Computed values

HSE06 on r2SCAN+rVV10 geometries run on α-PbO₂-type TiO₂ with 1 Sn substituted for Ti per 8 formula units, cell relaxed at zero pressure (remark: the same calculation in r2SCAN+rVV10 missed its lab check; these methods wrongly put other TiO2 phases below rutile; the α-PbO2-type cell's phonons weren't tested) finished: energy relative to the rutile phase = -12.3 meV per formula unit
PBEsol on HSE06 geometries run on ZnGaInO₄ [P2/m], Sn–vacancy complex (Sn_{Ga}–V_{Zn}), Ga and Zn ordered in rows, charge 0, spin 1/2, about C1 symmetry, nucleus: Ga with 5 O at 1.86 to 2.18 Å, 4.46 Å from the atom with the most spin (remark: this charge is never the stable one) finished: quadrupole coupling eQVzz/h of ⁶⁹Ga = 12.9 MHz, net spin on the atom (in its Voronoi cell) = 0.000 electrons
optB88-vdW//rev-vdW-DF2 run on adsorbed cyclo[C(CH(CH₃)₂)CHCHC(CH₃)(O)CHCH] on the Ru(101̄1) surface (remark: the same calculation in rev-vdW-DF2 missed its lab check) finished: formation energy (against CH4(g), H2O(g) and H2(g)) = 6.12 eV
HSE06-D3(BJ)//r2SCAN+rVV10 run on Si(100)-(2×1), with one H on each dimer atom, reaction Si-H* + SiH3(NSi2H6) → Si-SiH3* + disilazane, 1.18 nm² cell (remark: r2SCAN+rVV10 missed its lab check on barriers) finished: activation barrier (from the adsorbed state) = 1.50 eV, transition-state energy (relative to the separated reactants) = 0.86 eV
r2SCAN run on amorphous mixed oxide of indium, gallium and zinc in the atomic proportions 2:1:1, In atom (bonded to 5 O at 2.11 to 2.25 Å), defect-free, melt-quenched sample 7 (remark: such values missed their lab check, which had only other elements; a learned potential made the glass) finished: quadrupole coupling C_Q of ¹¹⁵In = -173 MHz, field-gradient asymmetry η = 0.82
ωB97M-V//r2SCAN+rVV10 with a CCSD(T) cluster correction run on SiO₂(101) (α-cristobalite) with a surface hydroxyl density of 4.9 nm⁻² in the form of single silanols, etch step (*O)SiF3 + HF(g) → *OH + SiF4(g) (HF breaking the last Si-O back bond, with a neighbouring group of the surface as the proton's relay; once the site has reacted with 2 HF), simulation cell with a 1.63 nm² cross-section parallel to the surface (remark: r2SCAN+rVV10 missed its lab check on barriers) finished: activation barrier (from the adsorbed state) = 1.87 eV, transition-state energy (relative to the separated reactants) = 1.26 eV, reverse barrier (from the adsorbed products) = 1.67 eV
DD-RSH-CAM run on ferroelectric TaLiO₃ [R3c], As dopant on a Li site (As_{Li}) finished: transition level above valence band (+4/+2) = 3.89 eV, transition level below conduction band (+4/+2) = 2.73 eV
r2SCAN run on gadolinium-doped HfO₂, antipolar orthorhombic phase (Pbca), 6.25% of cation sites doped, 1.56% of oxygen sites vacant as compensation, fully relaxed Hf₃₀Gd₂O₆₃ supercell, one special quasi-random structure (remark: not checked against measurements) finished: energy relative to the polar Pca21 phase = -12.5 meV per formula unit
r2SCAN + T-matrix and Boltzmann transport run on β-Si₃N₄ [P6₃/m], Fe dopant on a Si site (Fe_{Si}), charge state -1, 5 unpaired electrons, free-carrier scattering neglected, directionally averaged (remark: this method missed its lab check on dopants that give free carriers; the defect's scattering is probably a little low; leaves out scattering by the defect's spin or reorientation; this method makes the pure crystal's conductivity far too high) finished: lattice thermal conductivity at 300 K (1e17 defects/cm³) = 204 W/(m K), lattice thermal conductivity at 300 K (1e18 defects/cm³) = 200 W/(m K), lattice thermal conductivity at 300 K (1e19 defects/cm³) = 171 W/(m K), lattice thermal conductivity at 300 K (1e20 defects/cm³) = 94.7 W/(m K), lattice thermal conductivity at 300 K (1e21 defects/cm³) = 39.1 W/(m K)
transition-state theory on RPBE with r2SCAN+rVV10's prefactor run on single Co atom adsorbed on Nb(110) (remark: the same calculation in r2SCAN+rVV10 missed its lab check on barriers; functionals disagree on its spin) finished: rate per path of hopping in the easiest direction (25 °C) = 550000 s⁻¹, rate per path of hopping in the easiest direction (100 °C) = 1.1e+07 s⁻¹, rate per path of hopping in the easiest direction (250 °C) = 3.5e+08 s⁻¹, rate per path of hopping in the easiest direction (400 °C) = 2.3e+09 s⁻¹
r2SCAN on HSE06 geometries run on wurtzite GaN, Na dopant on a Ga site (Na_{Ga}), charge +1, spin 3/2, about C3v symmetry, nucleus: Na with 4 N at 2.22 to 2.23 Å, part of the defect, 2.23 Å from the atom with the most spin (remark: the isotropic part lacks core polarization) finished: isotropic ²³Na hyperfine coupling a = -18.3 MHz, axial ²³Na hyperfine coupling b (A∥ = a + 2b) = -1.57 MHz
rev-vdW-DF2 run on (1̄11) face of bare monoclinic HfO₂, ordered monolayer of the carboxylic acid C13H23F3O2 (R-COOH → RCOO* + H*, R = 12,12,12-trifluorododecyl, H* on a surface anion) (remark: this kind of calculation missed its lab check) finished: packing density with the lowest energy per molecule (out of 2.29 and 4.58) = 2.29 molecules/nm²
rev-vdW-DF2 run on dissociation step *CH₃C(CH)CH → *CH₃CCH + *CH on the (321) facet of Mo finished: C-C distance in the transition state (breaking bond) = 1.94 Å, magnitude of the transition state's imaginary frequency (rigid slab) = 343 cm-1, net Bader charge on the adsorbate in the transition state = -1.73 e, zero-point correction to the forward barrier = -0.11 eV
ωB97M-V//ωB97X-D3(BJ) run on gaseous tmeda, name: tetramethylethylenediamine finished: change in the cation's energy on relaxing from the neutral's geometry = -0.92 eV
r2SCAN+rVV10 run on Pca21-phase ZrO₂ doped with 6.25% Y and 3.12% Ti (cation-site basis) and containing 1.56% compensating O vacancies (O-site basis), fully relaxed, one Zr₂₉Y₂TiO₆₃ SQS, uniform shift-across (SA) switching path through Pbcm, O passing through the cation planes finished: volume per cation site (at the transition state) = 33.50 Å³, theoretical band gap (at the transition state) = 3.37 eV
PBE0-D3(BJ)//ωB97X-D3(BJ) run on dissociative electron capture by gaseous GeCl₂Br₂ to give GeClBr₂ + Cl⁻ (remark: not checked against measurements) finished: thermochemical threshold energy at 0 K = 0.10 eV
transition-state theory on r2SCAN+rVV10 run on bare Cu(111), reaction RuO4 → RuO3* + O* at a full inhibitor layer of benzenethiol (bound by PhSH → C6H5S* + ½ H2; 5.4 per nm²), 1.48 nm² cell, gas at 10 Pa (remark: not checked against measurements; from a constrained structure, not a true saddle; the adsorbed precursor is ionized, so this holds only at about one per cell; the final products' energy is unknown; the top may be a constrained point on the way into the layer; with estimated vibrations) finished: log10 of the net rate per site in s⁻¹, ignoring competing reactions (150 °C) = -31.9, log10 of the net rate per site in s⁻¹, ignoring competing reactions (250 °C) = -25.7, log10 of the net rate per site in s⁻¹, ignoring competing reactions (350 °C) = -21.4
transition-state theory on HSE06-D3(BJ)//r2SCAN+rVV10 run on amorphous TiO2 with 4.1 OH per nm², reaction O-[C4H12NSi]* + HfCl4 → O-HfCl3* + [C4H12NSi]Cl* at a full inhibitor layer of bis(dimethylamino)dimethylsilane (bound by SiMe2(NMe2)2 + H* → SiC4H12N* + C2H7N; 2.0 per nm²), 1.46 nm² cell, gas at 10 Pa (remark: not checked against measurements; one patch of a glass that a learned potential made; the product can fall back, so it assumes a further step that takes 1 s; with estimated vibrations) finished: log10 of the net rate per site in s⁻¹, ignoring competing reactions (150 °C) = -6.0, log10 of the net rate per site in s⁻¹, ignoring competing reactions (250 °C) = -5.0, log10 of the net rate per site in s⁻¹, ignoring competing reactions (350 °C) = -6.1
B2GP-PLYP-D3(BJ)//ωB97X-D3(BJ) run on dissociative electron capture by gaseous TaCl₄(OAc) to give TaCl₃(OAc) + Cl⁻ (remark: not checked against measurements) finished: thermochemical threshold energy at 0 K = 0.49 eV
rev-vdW-DF2 run on adsorbed SiBrCl on Si–Ti-terminated C54-TiSi₂(131) (lattice constants ordered a < b < c) (remark: some starts fell apart, so it may be short-lived) finished: net Bader charge on the adsorbate = -0.78 e, work function change on adsorption (one adsorbate per 1.11 nm²) = 0.32 eV, highest harmonic wavenumber of the adsorbate = 342 cm-1
DD-PBE0 on HSE06 geometries run on monoclinic ZrO₂ [P2₁/c], H–H complex (Hᵢ–Hᵢ), charge +1, spin 1/2, about C1 symmetry, nucleus: O with 4 Zr at 2.14 to 2.29 Å, 2.14 Å from the atom with the most spin (remark: this charge is never the stable one) finished: isotropic ¹⁷O hyperfine coupling a = 1.23 MHz, axial ¹⁷O hyperfine coupling b (A∥ = a + 2b) = -6.29 MHz, quadrupole coupling eQVzz/h of ¹⁷O = -0.38 MHz, net spin on the atom (in its Voronoi cell) = 0.072 electrons
rev-vdW-DF2//r2SCAN+rVV10 run on HfF₄(100) with a single HfF₄ unit added, reaction Hf(hfac)4* → Hf(hfac)4(g) at the added Hf atom (originally bonded to 6 F), simulation cell with a 1.52 nm² cross-section parallel to the surface (remark: not checked against measurements; crowded by its periodic images) finished: desorption energy of the etch product = 1.23 eV
one-shot HSE06 on r2SCAN+rVV10 orbitals and geometries run on freestanding (100)-oriented film of θ-phase Al₂O₃ (C2/m, 6 cation layers thick), 2×1 slab supercell, top and bottom each binding 3 HF per 33 Å² cell, (hkl) in the 11.8 × 2.9 × 5.6 Å setting (remark: not checked against measurements) finished: surface energy (mean of both faces, relative to the crystal and free HF at 0 K) = -0.66 J/m², energy relative to the bulk α (corundum, R-3c) phase and free HF at 0 K = -65.8 meV per cation, energy of the crystal that it was cut from relative to the bulk α (corundum, R-3c) phase = 45.1 meV per cation, energy change from the bare film (per HF taken up, negative if favorable) = -0.902 eV
r2SCAN+rVV10 run on CHF₃ adsorbed at the bare (111) facet of Cu₂O, adsorbed without dissociation, 0.81/nm² (remark: the surface is metastable, as it has a lower form) finished: deformation energy of the surface = 0.01 eV, deformation energy of the adsorbate = 0.01 eV, interaction energy of the deformed adsorbate and surface = -0.40 eV, nonlocal dispersion term of the adsorption energy = -0.18 eV, zero-point energy change on adsorption = 0.01 eV, highest harmonic wavenumber of the adsorbate = 3110 cm-1